DFT results

[r2SCAN meta-GGA] beta-FeB (space group Pnma): mass density = 6.81 g/cm³, energy relative to the most stable decomposition products = 20 meV/atom, total DOS at the Fermi energy = 0.42 per eV per atom; vs observed: density 6.75 g/cm³